Calculated properties

Ti7Rh9 (C2/m, #12) by r²SCAN → square root of the Fermi-surface average of v_F² 2.29 10⁵ m/s
KY3Zn4Te2 (R-3m, #166) by r²SCAN → square root of the Fermi-surface average of v_F² 3.69 10⁵ m/s, ω_p,mid/ω_p,min 6.0
Th3In5 (Cmcm, #63) by r²SCAN → square root of the Fermi-surface average of v_F² 3.67 10⁵ m/s
CuMo3Te4 (P-1, #2) by r²SCAN → square root of the Fermi-surface average of v_F² 1.77 10⁵ m/s
Fe3Pd (Fm-3m, #225) by r²SCAN → square root of the Fermi-surface average of v_F² 5.52 10⁵ m/s, ω_p²(majority spin) − ω_p²(minority spin) 29.6 eV²
TiMo5P2 (I222, #23) by r²SCAN → square root of the Fermi-surface average of v_F² 2.29 10⁵ m/s
FeRh3 (Cmmm, #65) by r²SCAN → square root of the Fermi-surface average of v_F² 4.39 10⁵ m/s
Nb4CuGe3 (I4/mcm, #140) by r²SCAN → square root of the Fermi-surface average of v_F² 3.20 10⁵ m/s
LuNiIrB (P3212) by r²SCAN → square root of the Fermi-surface average of v_F² 2.42 10⁵ m/s
Bi4Ni3Se3 (R-3m) by r²SCAN → square root of the Fermi-surface average of v_F² 4.44 10⁵ m/s, ω_p,mid/ω_p,min 1.2
MoMnGaC (P63mc, #186) by r²SCAN → square root of the Fermi-surface average of v_F² 3.07 10⁵ m/s
Nb2CuC (P63/mmc) by r²SCAN → square root of the Fermi-surface average of v_F² 3.95 10⁵ m/s